We ran HSE06 on In substituting for Zn (next to 4 Hf, 4 Y and 3 Zn) in Y2Hf3Zn2 (R3m) (1 in 8) (remark: doubtful: it includes the strain energy of another functional's geometry) and found that its energy of substitution is -0.13 eV.

When Al_Zn (site 5 of 6) in Zn₆STe₅ (Pm, monoclinic) (1/12 substitution) is calculated with LDA, the energy of substitution is 0.97 eV.

When Li_Ru in intermetallic Ru₂Al₃ (I4/mmm, tetragonal) (1/18 substitution) is calculated with HSE06 (remark: doubtful: it includes the strain energy of another functional's geometry), the energy of substitution is 1.77 eV.

When Ge_Mg in magnesium aluminate (MgAl₂O₄) (Cmcm, orthorhombic) (1/6 substitution) is calculated with MS-PBEl (remark: doubtful: it includes the strain energy of another functional's geometry), the energy of substitution is 5.15 eV.

We ran r2SCAN+rVV10 on Mg_V in niobium vanadium oxide NbVO₅ (Pnma, orthorhombic) (1/4 substitution) and found that its energy of substitution is 7.55 eV.

We ran r2SCAN on P_S (site 6 of 8) in ordered Cd₀.₁₂₅Zn₀.₈₇₅S (Pm, monoclinic) (1/16 substitution) and found that its energy of substitution is 2.47 eV.

We ran HSE06 on Sb substituting for Se in NiCo2Se4 (I41/amd) (1 in 16) (remark: doubtful: it includes the strain energy of another functional's geometry) and found that its energy of substitution is 1.02 eV.

We ran HSE06 on In_Al (6-fold site) in bismuth aluminum oxide Bi₂Al₄O₉ (Pbam, orthorhombic) (1/8 substitution) and found that its energy of substitution is 4.62 eV.

When Bi_Si (site 9 of 10) in Sn₃GeSi₁₀ (Cm, monoclinic) (1/50 substitution) is calculated with r2SCAN, the energy of substitution is 1.43 eV.

When K substituting for Cs in CsZn4P3 (P4/mmm) (1 in 4) is calculated with r2SCAN, the energy of substitution is 0.25 eV.

When Ta_Zr in ordered Hf₀.₅Zr₀.₅N (P6̄m2, hexagonal) (1/9 substitution) is calculated with HSE06, the energy of substitution is 1.43 eV.

When Sn substituting for C (site 3 of 3) in 6H-SiC (P63mc) (1 in 24) is calculated with SCAN+rVV10 (remark: doubtful: it includes the strain energy of another functional's geometry), the energy of substitution is 8.93 eV.

We ran HSE06 on Sn_Pb (site 1 of 2) in ordered Sr₀.₅Ca₀.₅PbTe₂ (P2/m, monoclinic) (1/8 substitution) and found that its energy of substitution is 0.53 eV.

When Zn_Ag in intermetallic Ni₃AgCu₂Sn₂ (P4̄m2, tetragonal) (1/4 substitution) is calculated with SCAN+rVV10 (remark: doubtful: it includes the strain energy of another functional's geometry), the energy of substitution is -0.36 eV.

We ran HSE06 on Ti_Zn (site 2 of 2) in α-zinc orthovanadate (1/6 substitution) (remark: doubtful: it includes the strain energy of another functional's geometry) and found that its energy of substitution is -3.63 eV.

We ran r2SCAN+SOC on Be_Ge (site 1 of 2) in platinum germanide Pt₂Ge (P31m, trigonal) (1/9 substitution) (remark: doubtful: it includes the strain energy of another functional's geometry) and found that its energy of substitution is -0.41 eV.

When Ga_Cd in yttrium cadmium germanide Y₂CdGe₂ (P4/mbm, tetragonal) (1/6 substitution) is calculated with SOGGA (remark: doubtful: it includes the strain energy of another functional's geometry), the energy of substitution is -0.01 eV.

When Ga_B in terbium iridium boride TbIr₃B₂ (P6/mmm, hexagonal) (1/12 substitution) is calculated with PET-OMat-S (machine-learned potential), the energy of substitution is 0.29 eV.

When Se_As in Cu₃AsS₄ (Pmn2₁, orthorhombic) (1/4 substitution) is calculated with r2SCAN, the energy of substitution is 1.67 eV.

When Cu_Ag (next to 10 Ag and 2 Sn) in intermetallic Ag₅Sn (R32, rhombohedral) (1/20 substitution) is calculated with PBEsol, the energy of substitution is 0.36 eV.

When Mg_Zn (site 3 of 3) in intermetallic SrCa₂Zn₉ (C2/m, monoclinic) (1/27 substitution) is calculated with HSE06, the energy of substitution is 0.25 eV.

When Zr_Mo in molybdenum trioxide-II (1/8 substitution) is calculated with rVV10, the energy of substitution is 0.41 eV.

We ran optB88-vdW on Cl_Se (site 1 of 5) in hafnium tantalum selenide Hf₄TaSe₁₀ (P3̄m1, trigonal) (1/40 substitution) (remark: doubtful: it includes the strain energy of another functional's geometry) and found that its energy of substitution is -0.56 eV.

When Ir_Co in intermetallic TaRuCoAl (F4̄3m, cubic) (1/8 substitution) is calculated with HSE06, the energy of substitution is -1.38 eV.

When Ta substituting for Zr in Zr2CuAl5 (Pbam) (1 in 8) is calculated with r2SCAN+SOC, the energy of substitution is 1.07 eV.

When Sb_Se in Cu₂InSeS₂ (Cc, monoclinic) (1/6 substitution) is calculated with HSE06, the energy of substitution is 0.80 eV.

When Ga_Sn in kesterite-type MgCu₂SnSe₄ (1/4 substitution) is calculated with MACE-MPA-0 (machine-learned potential), the energy of substitution is -0.58 eV.

We ran PBEsol on Pd_W in barium tungstate (BaWO₄) (C2/c, monoclinic) (1/4 substitution) and found that its energy of substitution is 11.40 eV.

We ran PET-OMAD-S+D3(BJ) (machine-learned potential) on P substituting for Se (site 3 of 4) in AsSe2 (C2/m) (1 in 24) and found that its energy of substitution is 0.34 eV.

When Br_Te (next to 3 In) in ordered In₀.₇₅Ga₀.₂₅Te₀.₂₅Se₀.₇₅ (Cm, monoclinic) (1/6 substitution) is calculated with SOGGA11 (remark: doubtful: it includes the strain energy of another functional's geometry), the energy of substitution is 0.62 eV.

We ran MACE-MPA-0 (machine-learned potential) on Cu substituting for Ga in LaAu5Ga2Sn (P4/mmm) (1 in 8) and found that its energy of substitution is 0.61 eV.

We ran PET-OMat-S (machine-learned potential) on Si_Al in ordered In₀.₈Al₀.₂P₀.₈As₀.₂ (I4̄m2, tetragonal) (1/5 substitution) and found that its energy of substitution is 1.30 eV.